Computed values

GaAlB2N4 (space group Amm2)
functional: r2SCAN
remark: doubtful
electron effective mass m*: 0.49 m_0

α-H2LiN, +0.75% shear strain between [001] and [110]
functional: LDA
electron effective mass m*: 0.54 m_0

SnO2 (tin dioxide) (space group P6222, No. 180)
functional: LDA
electron effective mass m*: 0.38 m_0
measured: SnO2 (P42/mnm): electron mass = 0.3 m_e (density-of-states)

TiO2 (titanium dioxide) (space group Fd-3m, No. 227), at 1.5 GPa
functional: revPBE
electron effective mass m*: 0.92 m_0
measured: TiO2 (anatase, I41/amd) at ambient pressure: electron mass = 1 m_e (single crystal)

MgZn2Se3 (magnesium zinc selenide) (space group Imm2, No. 44)
functional: PBE+D3
electron effective mass m*: 0.13 m_0

Ba2TiSnO6 (space group P4/mmm)
functional: LAK
remark: doubtful
electron effective mass m*: 0.74 m_0

H2O3Si2 (space group R-3, No. 148)
functional: r2SCAN+D3(BJ)
electron effective mass m*: 1.25 m_0

GaIn3S2Te2 (space group P3m1, No. 156), -0.75% biaxial strain in the (0001) plane
functional: r2SCAN+D3(BJ)
electron effective mass m*: 0.15 m_0

Ge2Te5Y2 (space group P-3m1, No. 164)
functional: LDA
electron effective mass m*: 1.04 m_0

InGa2P3 (space group P3m1)
functional: PBEsol+D3(BJ)
electron effective mass m*: 0.10 m_0

Li2CuI3 (lithium copper iodide) (space group P-3m1, No. 164)
functional: PW91
electron effective mass m*: 0.48 m_0

AlSc2In2N5 (aluminum scandium indium nitride) (space group R3m, No. 160)
functional: PBE
electron effective mass m*: 0.59 m_0